| compound | method | remark | G_ads (harmonic), 10 Pa, 200 °C [eV] | G_ads (harmonic), 10 Pa, 300 °C [eV] | G_ads (harmonic), 10 Pa, 400 °C [eV] |
|---|---|---|---|---|---|
| CF2O* on Mo(110) | RPBE//rev-vdW-DF2 | the same calculation in rev-vdW-DF2 missed its lab check on binding energies; some starts fell apart, so it may be short-lived | 0.71 | 0.97 | 1.21 |
| cyclo[C(CCH2)CHCHCHCH]* on Al/Ir-terminated IrAl(110) | r2SCAN+rVV10//rev-vdW-DF2 | the same calculation in rev-vdW-DF2 missed its lab check on binding energies | -1.99 | -1.66 | -1.35 |
| Ir(CH2CHCH2)(CO)3* on Ir(111) | RPBE//rev-vdW-DF2 | the same calculation in rev-vdW-DF2 missed its lab check on binding energies; a bond is so stretched that an adsorbate may be little more than its pieces; a ligand is bound by another atom than usual; some starts fell apart, so it may be short-lived | -0.19 | 0.14 | 0.46 |
| CH3NCH2* on Co(0001) | optB88-vdW//rev-vdW-DF2 | the same calculation in rev-vdW-DF2 missed its lab check on binding energies | -0.08 | 0.19 | 0.46 |
| CH3NCO* on Ru(10-11) | RPBE//rev-vdW-DF2 | the same calculation in rev-vdW-DF2 missed its lab check on binding energies | 0.30 | 0.58 | 0.86 |
| Al(CH3)3* on Rh(211) | RPBE//rev-vdW-DF2 | the same calculation in rev-vdW-DF2 missed its lab check on binding energies; some starts fell apart, so it may be short-lived | 0.65 | 0.94 | 1.23 |
| N2 adsorbed on Cu(111) | r2SCAN+rVV10//rev-vdW-DF2 | the same calculation in rev-vdW-DF2 missed its lab check on binding energies | 0.75 | 0.92 | 1.08 |
| Ni(EtCp)2 adsorbed on Ni(111) | optB88-vdW//rev-vdW-DF2 | the same calculation in rev-vdW-DF2 missed its lab check on binding energies | -0.55 | -0.24 | 0.06 |
| N2 adsorbate on the Co/Si-terminated CoSi(100) facet | RPBE//rev-vdW-DF2 | the same calculation in rev-vdW-DF2 missed its lab check on binding energies | 0.52 | 0.74 | 0.96 |
| cyclopentadiene adsorbed on W(110) | r2SCAN+rVV10//rev-vdW-DF2 | the same calculation in rev-vdW-DF2 missed its lab check on binding energies | -1.65 | -1.36 | -1.09 |
| Mo(CO)6 bound to the silicon-terminated (10-11) face of hexagonal-phase MoSi2 | rev-vdW-DF2 | this method missed its lab check on binding energies | 0.85 | 1.10 | 1.34 |
| CH3CHCHC(CH3)O adsorbed on Al/Rh-terminated RhAl(110) | rev-vdW-DF2 | this method missed its lab check on binding energies | -0.26 | 0.05 | 0.35 |